Simulation summary

1. B₆TaTiZr (P6̄m2, hexagonal): DFT (r2SCAN) net magnetic moment μ 0.00 μ_B/atom
2. CsIr2SbAs (I4mm): DFT (r2SCAN) cell volume per atom 26.1 Å³/atom
3. LiMg₂Rh (P6₃/mmc, hexagonal): DFT (r2SCAN) D_calc 3.81 g/cm³, ΔE vs. competing phases 140 meV per atom, atomisation energy per atom 2.83 eV/atom, DOS at the Fermi level 0.27 per eV per atom
4. Ba2Mn2CuAlAs4 (P-4m2): DFT (r2SCAN) enthalpy of formation -0.90 eV/atom
5. LuSc(BO3)2 (R-3): DFT (PBE) net magnetic moment μ 0.00 μ_B/atom
6. pseudobrookite ferric titanate: r2SCAN+U bulk modulus B0 189 GPa
7. CuO₃Pb₂ (Ibam, orthorhombic): r2SCAN+rVV10 net magnetic moment μ 0.00 μ_B/atom
8. Ge₂Ir₄K (Cmmm, orthorhombic), without spin polarization: DFT (r2SCAN) cell volume per atom 19.3 Å³/atom
9. NbSeSCl2 (Cm): r2SCAN+rVV10 cell volume per atom 22.5 Å³/atom
10. Cl₉Fe₂Tl₃ (P6₃mc, hexagonal): r2SCAN+U+rVV10 calculated smallest direct band-gap energy Eg,dir 2.13 eV
11. CdF₆Pd (R3̄, rhombohedral): DFT (r2SCAN) D_calc 5.11 g/cm³, ΔE vs. competing phases -79 meV per atom, atomisation energy per atom 3.17 eV/atom; vs lab value: density 5.07 g/cm³ (LiSbF6 type, direct density measurement)
12. ZrMnNi2Sb2 (I-42d): DFT (r2SCAN) calculated bandgap 0.40 eV
13. Cs2V4O11 (C2): r2SCAN+rVV10 enthalpy of formation -2.50 eV/atom
14. Cu₄GdMg (F4̄3m, cubic): DFT (r2SCAN) cell volume per atom 15.5 Å³/atom
15. CoF₆Ni (P2₁/c, monoclinic), element: Ni: r2SCAN+U+V (U and V by linear response) largest atomic magnetic moment from r²SCAN+U+V 3.16 μ_B
16. BaMgTe₂ (P2₁/c, monoclinic): r2SCAN+rVV10 calculated bandgap 2.27 eV